{"compound": "reaction Ru(dmbd)(CO)3* → Ru(CO)3* + dmbd* on Ru(0001) precovered with 7.5 O per nm²", "system": "1.59 nm² cell, dmbd: 2,3-dimethylbutadiene", "method": "harmonic transition-state theory on RPBE//rev-vdW-DF2", "remark": "a lower path may have been missed; only an estimate, as no saddle converged; may be too fast, as any rise to the separated fragments isn't counted", "decadic logarithm of the reactive sticking coefficient at 300 °C in the absence of blocking by the layer": -17.2}
{"compound": "gas-phase dissociation AgCl(PMe3) → Ag(PMe3) + Cl", "method": "PBE0-D3(BJ)//ωB97X-D3(BJ)", "remark": "not checked against measurements", "energy required to break the bond at T = 0 K [eV]": 4.50}
{"compound": "CH4 on the silicon-terminated PtSi(011) surface, Miller index referred to axes b < a < c", "method": "detailed balance with unit sticking on optB88-vdW//rev-vdW-DF2", "remark": "the same calculation in rev-vdW-DF2 missed its lab check on binding energies", "base-10 logarithm of the desorption rate constant in s⁻¹ at 200 °C": 11.1, "base-10 logarithm of the desorption rate constant in s⁻¹ at 300 °C": 11.2, "base-10 logarithm of the desorption rate constant in s⁻¹ at 400 °C": 11.3}
{"compound": "wurtzite-structure ZnO with 16.7% of its cation sites occupied by Mg", "system": "(0001) film with ε_xx = ε_yy = 0% in the film plane, one Zn40Mg8O48 SQS supercell, all dipoles reversed together via the layered hexagonal structure", "method": "r²SCAN", "spontaneous polarization P_s (half the switched charge along c) [μC cm⁻²]": 83.6}
{"compound": "antimony substituted for silicon at the (011) twin boundary in C54-structured TiSi2", "system": "1.13 nm² of boundary area per solute atom, cell axes in order of increasing length a, b, c", "method": "PBEsol", "remark": "not checked against measurements", "free-surface minus interface segregation energy per solute atom (Rice-Wang, negative = embrittling), with the most stable site on either fracture surface [eV]": -1.89}
{"compound": "otherwise H-terminated 4H-SiC(0001) with bilayer steps", "system": "reaction PH3(g) → PH2* + H* (dissociative adsorption) at two neighbouring atoms of a step's edge (bare C and bare C), periodic surface cell, 2.62 nm²", "method": "r2SCAN+rVV10", "d(P–C) at the TS (bond formed) [Å]": 1.79, "d(H–C) at the TS (bond formed) [Å]": 1.90, "R(P-H) in the transition-state geometry, bond broken [Å]": 1.53, "lower bound on the imaginary mode frequency at the first-order saddle point [cm⁻¹]": 678}
{"compound": "gas-phase dissociative ionization e⁻ + InCl3(NMe3) → InCl3⁺ + NMe3 + 2 e⁻", "method": "ωB97M-V//ωB97X-D3(BJ)", "remark": "not checked against measurements", "thermodynamic threshold energy at 0 K [eV]": 12.60}
{"compound": "the gas-phase reaction BCl2(NHtBu) → BCl2(NH2) + Me2C=CH2", "method": "ωB97M(2)//PBE0-D3(BJ)", "remark": "not checked against measurements", "enthalpy change of the reaction at 298 K [kJ mol⁻¹]": 67.1}
{"compound": "Cr single atom + V_Se(top) in free-standing InSe monolayer", "system": "at the minimum-energy position", "method": "r2SCAN+rVV10", "height above the mid-plane of the sheet [Å]": -0.08, "Bader charge of Cr [e]": 0.50, "Hirshfeld magnetic moment of Cr [Bohr magnetons]": 2.97, "total magnetic moment [Bohr magnetons]": 2, "nearest-neighbor Cr–In distance [Å]": 2.64, "nearest-neighbor Cr–Se distance [Å]": 2.67}
{"compound": "conversion of the adsorbed aluminum complex Al(acac)(CH3)2 to Al(CH3)2* and acac* on Al3Sc(111) terminated by a plane of aluminum and scandium atoms", "system": "acac: acetylacetonate", "method": "harmonic transition-state theory on RPBE//rev-vdW-DF2", "remark": "an earlier saddle may be higher; the reactant is unbound in this method, so this means little", "log₁₀ of the forward rate constant k_f (s⁻¹) at 200 °C": 9.3, "log₁₀ of the forward rate constant k_f (s⁻¹) at 300 °C": 10.0, "log₁₀ of the forward rate constant k_f (s⁻¹) at 400 °C": 10.5}
{"compound": "monoclinic HfO2", "space_group": "P21/c", "system": "Ir on Hf's site, net spin 0 μB at charge -5 and 1 μB at charge -6, in a metastable form at charge -5", "method": "r²SCAN", "remark": "the same atoms are lower as another defect; an unsure charge correction; one charge would lose its carrier to a band; such values missed their lab check", "E(q = -5, R_eq of q = -6) − E(q = -5, R_eq of q = -5) [eV]": 1.36, "Huang–Rhys factor for lattice relaxation after the charge-state change -6 → -5, evaluated in charge state -5": 46, "effective vibrational quantum ħΩ at charge -5 along the generalized coordinate Q between charge states -5 and -6 [meV]": 25, "effective vibrational quantum ħΩ at charge -6 along the generalized coordinate Q between charge states -5 and -6 [meV]": 21}
{"compound": "F/Al(100) with 9.4 F atoms nm⁻² adsorbed on the originally clean surface", "system": "reaction HF(g) → F(surface) + 1/2 H2(g), 1.27 nm^2 surface supercell", "method": "RPBE//r2SCAN+rVV10", "remark": "r2SCAN+rVV10 missed its lab check; a rebuilt layer, which a real surface needn't reach", "mean energy change of the reaction on going from zero to this coverage [eV]": -1.51}
{"compound": "pristine α-Al2O3(0001)", "system": "C atom (in C9H24HfN3; bonded to 2 H, N and C; C-N 1.46 Å, C-C 1.52 Å) of the adsorbed product of the step Hf(NEtMe)4 → Hf(NEtMe)3* + NEtMe*, adsorption density 0.73 nm⁻²", "method": "PBEsol ΔSCF on r2SCAN+rVV10 geometries", "remark": "its lab check passed, but had no case like this; the product may have lower forms", "BE(C 1s) relative to E_vac of the surface prior to adsorption (single-line experimental calibration) [eV]": 290.02}
{"compound": "the aqueous cleavage of the Si-C bond of SiF-CH2 at a corner of the cage Si4(CH2)6, whose other corners bear H (a cluster model of SiC) by water", "system": "3 further explicit waters, in pure water, an alternative to the lowest path found, associative path", "method": "r2SCAN-D4/SMD//B3LYP-D4", "remark": "this method missed its lab check", "ΔG‡ at 25 °C (maximum rise in G from the reactants or any prior minimum) [kJ mol⁻¹]": 183.5}
{"compound": "o-Hf0.5Zr0.5O2 (Pca2₁, polar)", "system": "biaxially strained (0%) (001) film, single Hf16Zr16O64 SQS, coherent polarization reversal by exchange of the polar and nonpolar spacer layers", "method": "r²SCAN", "remark": "not checked against measurements", "activation barrier for ferroelectric switching [meV per formula unit]": 63.1, "spontaneous polarization P_s (half the switched charge along c) [μC cm⁻²]": 52.0}
{"compound": "tetragonal (P42/nmc) ZrO2 with Si on 3.12% of the cation sites and uncompensated vacancies on 3.12% of the O sites", "system": "stress-free, one quasi-random Zr31SiO62 cell", "method": "LDA", "remark": "the same calculation in r2SCAN+rVV10 missed its lab check", "energy relative to the polar orthorhombic Pca2_1 phase [meV per formula unit]": -22.2}
{"compound": "vapor-phase elimination of atomic O from AsO2I to give AsOI", "method": "CCSD(T)//ωB97X-D3(BJ)", "remark": "not checked against measurements", "energy required to break the bond at T = 0 K [eV]": 3.08}
{"compound": "amorphous Si3N4 functionalized with NH2 (4.3/nm²) and NH (4.3/nm²)", "system": "etch step (*N)3Si(NH2) + HF(g) + NH3(g) → (*N)3SiF + NH3(g) + NH3(g) (HF replacing NH2, with NH3 as the proton's relay), surface Si with pre-reaction bonds to N of 1.73, 1.73, 1.79 and 1.79 Å, of which the 1.73 Å one breaks, lateral cell area 1.16 nm²", "method": "HSE06-D3(BJ)//r2SCAN+rVV10", "remark": "its edge-sharing tetrahedra may be unusually reactive; one patch of a glass that a learned potential made; one site of one small amorphous model; the surface is metastable, as it has a lower form", "calculated E_LUMO − E_HOMO of the reacted thin slab (surface states counted, any gas product removed) [eV]": 4.56, "highest occupied orbital energy ε_HOMO of the slab relative to E_vac (post-step, any volatile product removed) [eV]": -5.56, "lowest unoccupied energy level of the slab relative to vacuum after the reaction step and removal of any gaseous product [eV]": -1.00}
{"compound": "the gas-phase reaction Ru(acnac)3 → Ru(acnac)2 + acnac", "system": "acnac: 4-methylamino-3-penten-2-onato", "method": "PBE0-D3(BJ)", "remark": "not checked against measurements", "reaction enthalpy for bond cleavage at 298 K [kJ mol⁻¹]": 305.8, "ΔS of reaction at T = 298 K and p = 1 bar [J/(mol K)]": 233}
{"compound": "Ta6Ga5", "space_group": "P63/mmc", "method": "r²SCAN", "a-axis lattice constant [Å]": 8.882, "c lattice constant [Å]": 5.444}
{"compound": "c-silicon", "system": "Cu(i)-C(Si) associate, spin magnetic moments of 1 and 0 μB in charge states 0 and -1, respectively, metastable in charge state 0", "method": "r²SCAN", "remark": "one charge is never the lowest (negative U); the pair isn't bound at some charges", "ΔQ (0/-1) [amu^½ Å]": 11.13, "maximum atomic displacement between charge states 0 and -1 [Å]": 1.21}
{"compound": "Al–H bond cleavage in adsorbed AlH on Co(0001), leaving Al* and H*", "method": "r2SCAN+rVV10//rev-vdW-DF2", "remark": "this method puts whole depositions too far uphill", "energy change of the surface reaction, each species adsorbed on its own [eV]": 0.06}
{"compound": "low-density amorphous structure of InGaZnO4 at 4.75 grams per cubic centimetre", "system": "H atom (of a hydroxyl; nearest O at 0.981 and 2.16 Å; its O has Ga at 1.97 Å (which has 4 O), In at 2.14 Å (5 O), Zn at 2.47 Å (4 O)) at interstitial H (charge +1; as a hydroxyl; nearest metals Ga at 2.4 Å, In at 2.7 Å, Zn at 2.9 Å, In at 2.9 Å and Zn at 3.2 Å)", "method": "HSE06 on r2SCAN geometries", "remark": "such values missed their lab check, which had only other elements; a learned potential made the glass", "²H quadrupole coupling C_Q (eQV_zz/h) [MHz]": 0.250, "asymmetry parameter of the nuclear quadrupole interaction": 0.09}
{"compound": "a free-standing (100) film of 8 cation layers cut from rock salt (Fm-3m) MgO", "system": "bare", "method": "r2SCAN+rVV10", "remark": "not checked against measurements; the k-mesh can miss a band edge", "electron affinity from the bulk CBM, averaged over both surfaces [eV]": -0.28}
{"compound": "Hf", "space_group": "P63/mmc", "system": "Co migration by the interstitial mechanism", "method": "optB86b-vdW on r2SCAN geometries", "remark": "the same calculation in r2SCAN missed its lab check; a lower path may be missing", "maximum saddle-point energy along the path, referenced to the guest atom on a substitutional site [eV]": 0.59}
{"compound": "an adlayer of tmm on Al/Ru-terminated RuAl(110)", "system": "1.01 nm² cell, tmm: trimethylenemethane", "method": "optB88-vdW//rev-vdW-DF2", "remark": "not checked against measurements; a forced packing, past saturation", "E_form per adsorbate (mean, 4.9 nm⁻², reference states CH4(g), H2(g)) [eV]": 4.14, "E_form per adsorbate (mean, 5.9 nm⁻², reference states CH4(g), H2(g)) [eV]": 4.71}
{"compound": "a-Si:H (10% H, H12Si108 cell)", "system": "reaction Si-Si + HF → Si-F + H-Si of one molecule with one Si-Si bond, attack on Si with 4 Si neighbours at one 2.45 Å bond chosen for a low-lying transition state, the departing Si having 4 Si neighbours at 102°, 114° and 118° to the bond", "method": "r2SCAN+rVV10", "remark": "a learned potential made the glass; other bonds change too; some cells of the glass have a lower form; the highest of 4 saddles; a higher saddle may lie on the way", "zero-point energy correction to the transition-state energy relative to the free gas and the empty glass [eV]": -0.11}
{"compound": "Si at the Σ9 (221)[1-10] symmetric tilt grain boundary in fcc Ir", "system": "one solute atom per 0.89 nm²", "method": "RPBE", "remark": "the same calculation in r2SCAN missed its lab check", "solute segregation energy to the lowest-energy site from a substitutional site in bulk Ir (negative if bound) [eV]": -0.67}
{"compound": "CH3OH adsorbed on W(110)", "method": "optB88-vdW//rev-vdW-DF2", "remark": "the same calculation in rev-vdW-DF2 missed its lab check", "ΔE_ads (negative for stable adsorption) [eV]": -0.92, "E_form (ref. CH4(g), H2O(g), H2(g)) [eV]": 0.23}
{"compound": "gas-phase dissociation Rh(allyl)(CO)2⁺ → Rh(CO)2 + allyl⁺", "method": "ωB97M-V//ωB97X-D3(BJ)", "remark": "not checked against measurements", "D(0 K) [eV]": 3.57}
{"compound": "bond cleavage in TaCl5* yielding TaCl4* + Cl* on ε-TaN(10-11) terminated by N atoms", "method": "rev-vdW-DF2", "remark": "this method missed its lab check; it probably has a faster way to split", "activation energy (E_a) relative to the adsorbed reactant state [eV]": 0.03, "transition-state energy relative to the gas-phase reactant [eV]": -4.13}
{"compound": "the gas-phase reaction Hf(NMe2)4(OMe2) → Hf(NMe2)4 + Me2O", "method": "PBE0-D3(BJ)", "length of the Hf-O bond to the dissociating ligand before dissociation [Å]": 2.504, "total Wiberg-Mayer bond order to the leaving ligand": 0.18, "relaxed bond stiffness (inverse compliance) of the bond being cleaved [N/m]": 35, "Bader charge of the leaving ligand in the reactant [e]": 0.00, "electronic dissociation energy with fragments kept at their geometries in the reactant [kJ mol⁻¹]": 72}